- amorphous Al63Si32Ti5 oxide: r2SCAN+rVV10 (remark: a learned potential made the glass) dens. 2.84 g/cm^3
- amorphous aluminum germanium boron oxide (Al₀.₇₇Ge₀.₁₃B₀.₁O₁.₅₆₅): r2SCAN with HSE06's shift (remark: a learned potential made the glass) calculated Tauc gap 4.964 eV, refractive index at 633 nm 1.705
- amorphous S-Ge-Sn (32 at.% Ge and 14 at.% Sn, balance S): r2SCAN+rVV10 (remark: a learned potential made the glass) phonon heat capacity Cv(100 K) in the harmonic approximation 0.259 J/g·K, phonon heat capacity Cv(150 K) in the harmonic approximation 0.328 J/g·K, phonon heat capacity Cv(200 K) in the harmonic approximation 0.365 J/g·K, phonon heat capacity Cv(250 K) in the harmonic approximation 0.387 J/g·K, phonon heat capacity Cv(300 K) in the harmonic approximation 0.401 J/g·K, phonon heat capacity Cv(400 K) in the harmonic approximation 0.415 J/g·K
- amorphous Si₀.₁₃₂C₀.₈₆₈:H (32 at.% H, 2.151 g/cm3): r2SCAN+rVV10 (remark: a learned potential made the glass) phonon heat capacity Cv(500 K) in the harmonic approximation 1.41 J/g·K, phonon heat capacity Cv(600 K) in the harmonic approximation 1.59 J/g·K
- amorphous aluminum lanthanum hafnium zirconium oxide (La/(Al+La+Hf+Zr) = 0.31, Hf/(Al+La+Hf+Zr) = 0.24, Zr/(Al+La+Hf+Zr) = 0.07): r2SCAN+rVV10 (remark: a learned potential made the glass; this method failed its lab check; its conductivities tend to be low) diffuson thermal conductivity (Allen-Feldman) at 300 K 0.802 W/(m·K), thermal diffusivity at 300 K 0.342 mm²/s
- an amorphous solid of 20.0% As, 80.0% Se by atoms: r2SCAN+rVV10 (remark: a learned potential made the glass) phonon heat capacity Cv(500 K) in the harmonic approximation 0.313 J/g·K, phonon heat capacity Cv(600 K) in the harmonic approximation 0.315 J/g·K
- amorphous silicon boron oxide (Si₀.₇₉B₀.₂₁O₁.₈₉₅): r²SCAN (remark: a learned potential made the glass) static k value 3.696
- amorphous Se-Te-P (40 at.% Te and 9 at.% P, balance Se): r2SCAN+rVV10 (remark: a learned potential made the glass; this method failed its lab check; its conductivities tend to be low) kAF (T = 100 K) 0.130 W/(m·K), kAF (T = 150 K) 0.135 W/(m·K), kAF (T = 200 K) 0.137 W/(m·K), kAF (T = 250 K) 0.138 W/(m·K), kAF (T = 400 K) 0.139 W/(m·K), kAF (T = 500 K) 0.139 W/(m·K)
- amorphous Si14Ge5Te59.1Se21.9: a learned potential ρ_mass 4.653 g/cm^3, atomic number density ρ0 27.945 atoms/nm³, average coordination 2.486
- amorphous As39Ge6Te55: r2SCAN+rVV10 (remark: a learned potential made the glass; its conductivities tend to be high) k_min(300 K) in the Cahill-Pohl model 0.25 W/(m·K), high-T Cahill-Watson-Pohl minimum thermal conductivity 0.26 W/(m·K), P-wave velocity VP 2.26 km/s, transverse sound velocity 1.22 km/s
- amorphous Ge26Se74: r2SCAN+rVV10 (remark: a learned potential made the glass; this method failed its lab check; its conductivities tend to be low) diffuson thermal conductivity (Allen-Feldman) at 300 K 0.140 W/(m·K), thermal diffusivity at 300 K 0.111 mm²/s
- amorphous SiAlON (37.3 at.% Si, 5.1 at.% Al, 8.6 at.% O and 49 at.% N): r2SCAN+rVV10 (remark: a learned potential made the glass) mass density ρm 3.025 g/cm^3, Young's modulus E 240.524 GPa, average cation coordination 4.040, average bond length d_avg 1.743 angstrom, formation energy relative to the pure elements -1.366 eV per atom
- amorphous La-doped Al₂O₃ (23 cation % La): r2SCAN+rVV10 (remark: a learned potential made the glass) mass density ρm 4.068 g/cm^3, Young's modulus E 117.097 GPa, average cation coordination 5.021, average bond length d_avg 2.029 angstrom, formation energy relative to the pure elements -3.370 eV per atom
- amorphous boron magnesium aluminum silicon oxide (Mg/(B+Mg+Al+Si) = 0.19, Al/(B+Mg+Al+Si) = 0.18, Si/(B+Mg+Al+Si) = 0.06): r2SCAN+rVV10 (remark: a learned potential made the glass) mass density ρm 2.373 g/cm^3, Young's modulus E 61.632 GPa, average cation coordination 3.748, average bond length d_avg 1.651 angstrom, formation energy relative to the pure elements -2.757 eV per atom
- amorphous Ta51Al26Ge23 oxide: r2SCAN with HSE06's shift (remark: a learned potential made the glass) calculated Tauc gap 4.887 eV, refractive index at 633 nm 1.912
- amorphous Te-Se-Ge (21 at.% Se and 16 at.% Ge, balance Te): r2SCAN+rVV10 (remark: a learned potential made the glass) phonon heat capacity Cv(100 K) in the harmonic approximation 0.180 J/g·K, phonon heat capacity Cv(150 K) in the harmonic approximation 0.203 J/g·K, phonon heat capacity Cv(200 K) in the harmonic approximation 0.214 J/g·K, phonon heat capacity Cv(250 K) in the harmonic approximation 0.219 J/g·K, phonon heat capacity Cv(300 K) in the harmonic approximation 0.222 J/g·K, phonon heat capacity Cv(400 K) in the harmonic approximation 0.225 J/g·K
- amorphous aluminum silicon tantalum oxide (Al₀.₈₅Si₀.₁Ta₀.₀₅O₁.₆): r²SCAN (remark: a learned potential made the glass) static k value 9.179
- amorphous Ge₂Te₃Se₅: r2SCAN+rVV10 (remark: a learned potential made the glass; its conductivities tend to be high) k_min(300 K) in the Cahill-Pohl model 0.23 W/(m·K), high-T Cahill-Watson-Pohl minimum thermal conductivity 0.24 W/(m·K), P-wave velocity VP 2.10 km/s, transverse sound velocity 1.14 km/s
- amorphous zirconium aluminum oxide (Al/(Zr+Al) = 0.42): r2SCAN+rVV10 (remark: a learned potential made the glass) k_min(300 K) in the Cahill-Pohl model 1.2 W/(m·K), high-T Cahill-Watson-Pohl minimum thermal conductivity 1.4 W/(m·K), P-wave velocity VP 6.43 km/s, transverse sound velocity 3.47 km/s
- amorphous SiAlON (33.8 at.% Si, 3.8 at.% Al, 40.6 at.% O and 21.8 at.% N): r²SCAN (remark: a learned potential made the glass) energy of formation (E_form) -2.174 eV per atom
- amorphous SiC₀.₄₉₃ (2.376 g/cm3): r2SCAN+rVV10 (remark: a learned potential made the glass; this method failed its lab check; its conductivities tend to be low) kAF (T = 100 K) 0.418 W/(m·K), kAF (T = 150 K) 0.604 W/(m·K), kAF (T = 200 K) 0.719 W/(m·K), kAF (T = 250 K) 0.792 W/(m·K), kAF (T = 400 K) 0.894 W/(m·K), kAF (T = 500 K) 0.922 W/(m·K)
- amorphous GeO₂, Ni(Ge), mean value for the sites sampled: r²SCAN (remark: the same calculation in HSE06 failed its lab check; a learned potential made the glass) (0/+) defect level above the top of the valence band 0.16 eV, acceptor ionization energy (-/0) 1.61 eV, (2-/-) defect level above the top of the valence band 3.83 eV, (-/+) defect level above the top of the valence band 0.88 eV
- amorphous S-Ge-Sb (31 at.% Ge and 29 at.% Sb, balance S): r²SCAN (remark: a learned potential made the glass) static k value 20.151
- amorphous hafnium strontium lanthanum oxide (Sr/(Hf+Sr+La) = 0.34, La/(Hf+Sr+La) = 0.15): r2SCAN+rVV10 (remark: a learned potential made the glass) dens. 7.02 g/cm^3
- amorphous Se-As (42 at.% As, balance Se): r2SCAN+rVV10 (remark: a learned potential made the glass) dielectric constant (electronic part) 8.18, ε_static 11.2
- amorphous AlSiON (38.9 at.% Al, 4.8 at.% Si, 32.6 at.% O and 23.6 at.% N): r2SCAN+rVV10 (remark: a learned potential made the glass) k_min(300 K) in the Cahill-Pohl model 1.5 W/(m·K), high-T Cahill-Watson-Pohl minimum thermal conductivity 2.1 W/(m·K), P-wave velocity VP 8.75 km/s, transverse sound velocity 4.89 km/s
- amorphous LaAlO3, Sn on Al's site, mean over sites: HSE (remark: this method missed its lab check; a learned potential made the glass) vertical trap level above the valence band edge for q = -1 → 0 0.86 eV, vertical trap depth below the conduction band edge for q = -1 → 0 4.41 eV
- amorphous SiON (38.9 at.% Si, 27.5 at.% O and 33.6 at.% N): r2SCAN+rVV10 (remark: a learned potential made the glass; this method failed its lab check; its conductivities tend to be low) kAF (T = 600 K) 1.52 W/(m·K)
- amorphous As-Te-Ge (40 at.% Te and 18 at.% Ge, balance As): r2SCAN+rVV10 (remark: a learned potential made the glass; this method failed its lab check; its conductivities tend to be low) kAF (T = 600 K) 0.137 W/(m·K)
- amorphous Te-Ge-Si (28 at.% Ge and 8 at.% Si, balance Te): r²SCAN (remark: a learned potential made the glass) static k value 22.557
- amorphous Se-Sb (44 at.% Sb, balance Se): r2SCAN+rVV10 (remark: a learned potential made the glass) phonon heat capacity Cv(100 K) in the harmonic approximation 0.198 J/g·K, phonon heat capacity Cv(150 K) in the harmonic approximation 0.225 J/g·K, phonon heat capacity Cv(200 K) in the harmonic approximation 0.237 J/g·K, phonon heat capacity Cv(250 K) in the harmonic approximation 0.243 J/g·K, phonon heat capacity Cv(300 K) in the harmonic approximation 0.247 J/g·K, phonon heat capacity Cv(400 K) in the harmonic approximation 0.250 J/g·K
- amorphous As46Si10Se22.4S21.6: a learned potential ρ_mass 3.503 g/cm^3, atomic number density ρ0 34.076 atoms/nm³, average coordination 2.670